Calculations on Cr4Pd (Fmmm) with r2SCAN yield a density of states within about 0.2 eV of the Fermi energy of 0.946 states/eV per atom.
Calculations on Ru2GeSn (P4/mmm) with r2SCAN yield a density of states within about 0.2 eV of the Fermi energy of 0.203 states/eV per atom, an average electron speed at the Fermi level of 6.410 10⁵ m/s, a direction-averaged Drude plasma frequency of 4.848 eV, an ab-plane unscreened plasma frequency of 4.998 eV, a c-axis unscreened plasma energy of 4.533 eV and a direction-averaged ρλ of 18.84 10⁻¹⁶ Ω m².